Computed values

We ran PBEsol ΔSCF on r2SCAN geometries on a Si atom (bonded to 3 O at 1.66 to 1.78 Å and 1 W at 2.56 Å; 2.2 Å into the amorphous SiO2 from the electrode's outer plane) in a stack of W(110)/a-SiO₂/W(110) stack with 1.8 extra O atoms per nm² (remark: atoms' shifts narrowly missed their lab check; one small model of the interface; the stack has a lower, rebuilt form; the oxide's binding energies are probably too high) and found that its Si 2p XPS peak position in binding energy (E_F = 0, calibrated to one measured peak) is 101.27 eV. When the initial uptake of tricarbonyl(trimethylenemethane)ruthenium after the inhibitor aniline (100 Pa; a full layer wherever it stays) on bare Ru(0001) versus α-cristobalite SiO2(101) with 4.9 Cl per nm² (precursor pressure at the surface 10 Pa) is calculated with transition-state theory on rev-vdW-DF2//r2SCAN+rVV10 (no better than guessing on published processes) (remark: this method missed its lab check on sticking probabilities; first steps on ideal surfaces, not a film's selectivity; this approach missed its lab check on selectivity; uptake on Ru(0001) may be too high), the log10 of the uptake rate on Ru(0001) over that on chlorinated cristobalite (150 °C) is 21.4, the log10 of the uptake rate on Ru(0001) over that on chlorinated cristobalite (250 °C) is 17.9 and the log10 of the uptake rate on Ru(0001) over that on chlorinated cristobalite (350 °C) is 15.5. We ran r²SCAN on V_O + 2 H near the a-HfO₂/a-InGa₃Zn₂O₈ interface (at a depth of 1.4 Å in amorphous InGa₃Zn₂O₈ from interface 1) (remark: one site in one model; includes a wider rearrangement of the stack; the passivant doesn't stay bonded at the defect; not checked against measurements) and found that its E_bind(2 H) referenced to free atoms, positive for binding, q = 0 for both initial and final states is 4.30 eV. We ran HSE06 ΔSCF on r2SCAN+rVV10 geometries on an O atom (bonded to C, and to Zr of the surface; O-C 1.17 Å, O-surface Zr 2.44 Å; one of 2 alike) of intact adsorbed Mo(CO)6 on clean (-111)-oriented monoclinic ZrO₂ surface (adsorbate coverage of 0.75 per nm²) (remark: not checked against measurements) and found that its core-level O 1s binding-energy shift (relative to O bonded to C in gaseous hexacarbonylmolybdenum) is -1.84 eV. We ran r2SCAN+rVV10 on the band of the umbrella of CH3 bonded to C (one mode per cell) at the reacting site after the step O-H* + Si(nPr)Cl3 → O-Si(nPr)Cl2* + HCl on Q³ α-cristobalite SiO₂(101) surface (4.9 SiOH nm⁻²) (simulation cell of 1.6 nm²) (remark: not checked against measurements; the product may have lower forms) and found that its integrated IR absorption intensity per cell, polarised along the surface normal is 1.6 km/mol. We ran GGA-PBEsol on the asymmetric 44.4° grain boundary (1 -11 5)/(-1 -1 1) (Σ21) in bcc W (remark: not checked against measurements) and found that its E_GB is 2.69 J/m^2. We ran ωB97X-D3(BJ) on gaseous Fe(chd)(CO)2⁻ (doublet, anion of: dicarbonyl(1,3-cyclohexadiene)iron) and found that its min. Fe-C distance (centre to ligand) is 1.741 Å, its largest Fe–C separation between centre and ligand is 2.127 Å, its C–Fe–C valence angle is 99 deg, its smallest C-Fe-chd angle is 126 degrees and its largest C-Fe-chd angle is 131 degrees. When cation–anion codoped Pca2₁ ZrO₂ (Y on 12.5% of cation sites, F on 6.25% of anion sites) (fully relaxed, one Zr₂₈Y₄O₆₀F₄ SQS, uniform switching through the tetragonal P4_2/nmc structure) is calculated with r²SCAN (remark: not checked against measurements; the tetragonal structure is distorted), the ferroelectric switching energy barrier is 44.4 meV per formula unit, the end-point energy difference of the switching path (final minus initial) at fixed dopant arrangement is 17.8 meV per formula unit and the P_sp (half the switching charge along c) is 45.5 μC/cm². We ran GGA-PBEsol on polar orthorhombic ZrO₂ (space group Pca2_1) with 6.25% of the cations replaced by La and 3.12% by Mo (relaxed lattice parameters and positions (zero stress), one Zr₂₉La₂MoO₆₄ SQS, no configurational averaging) (remark: not checked against measurements) and found that its unit-cell parameter a is 5.287 Å, its b-axis lattice constant is 5.091 Å and its c-axis lattice parameter is 5.108 Å. When a Zn atom (bonded to 3 O; to 4 O without the defect; 2.08 Å from the defect) at an O vacancy holding one H (charge +1; as H on metal; the missing O was bonded to 1 Ga and 3 Zn; nearest metals Zn at 1.7 Å, Zn at 1.9 Å, Zn at 2.1 Å, Ga at 2.7 Å and In at 3.5 Å) in amorphous In-Ga-Zn oxide (In:Ga:Zn = 1:2:1) is calculated with r²SCAN (remark: such values missed their lab check; a learned potential made the glass; the sign means little, as η is near 1), the C_Q (e²qQ/h) of ⁶⁷Zn is 40.2 MHz and the asymmetry η_Q of the quadrupole coupling tensor is 0.96. When the fluorinated monoclinic HfO₂(001) surface bearing 7.6 bridging F/nm², after 2.8 O/nm² were each substituted by 2 F (cell area 1.05 nm²) is calculated with r2SCAN+rVV10 (remark: a rebuilt layer, which a real surface needn't reach; the starting surface has a lower form), the back-bond scission count per cell is 2. When adsorbed CH₃C(C)CHC(C)CH₃ on Ru(0001) with preadsorbed O at 9.8 atoms/nm² (A = 1.02 nm²) is calculated with rev-vdW-DF2, the nearest surface Ru distance from adsorbate C is 2.00 Å and the maximum C-C bond length within the adsorbate is 1.50 Å. We ran transition-state theory on PBEsol with r2SCAN+rVV10's prefactor on a single Ru adatom on two layers of pseudomorphic Ag on Mo(110) (remark: not checked against measurements; the added element's arrangement is assumed) and found that its site-to-site jump frequency per path along the easiest direction at 25 °C is 4000 s⁻¹, its site-to-site jump frequency per path along the easiest direction at 100 °C is 240000 s⁻¹, its site-to-site jump frequency per path along the easiest direction at 250 °C is 2.7e+07 s⁻¹ and its site-to-site jump frequency per path along the easiest direction at 400 °C is 3.6e+08 s⁻¹. We ran r²SCAN on an O atom (neighbours In at 2.11 Å (which has 5 O), In at 2.12 Å (5 O), In at 2.13 Å (5 O); 2.77 Å from the defect) at an O vacancy holding one H (charge +1; as H on metal; the missing O was bonded to 1 In, 1 Ga and 1 Zn; nearest metals Ga at 2.0 Å, Zn at 2.0 Å, In at 2.5 Å, Zn at 3.2 Å and In at 3.4 Å) in amorphous InGaZnO4 (remark: such values missed their lab check; a learned potential made the glass) and found that its ¹⁷O QCC (C_Q) is 5.90 MHz and its asymmetry η_Q of the quadrupole coupling tensor is 0.43. When the reaction CH2CO* + O* → CHCO* + OH* on Ir(111) is calculated with RPBE//rev-vdW-DF2, the activation energy E_a (reference: reactants adsorbed separately) is 1.08 eV. When V_O defect in a stack of m-ZrO₂(010) sandwiched between TiN(001) electrodes, with added O at an areal density of 5.5 nm⁻² (in m-ZrO₂, 4.2 Å from the outermost atomic plane of the electrode at interface 2, coordinated by 3 Zr, 9.2×10¹³ cm⁻²) is calculated with r²SCAN (remark: one site in one model), the number of electrons donated to the metal gate by the defect, Bader partitioning is 0.87 and the d_min(Zr–Zr) across the vacancy is 3.69 Å.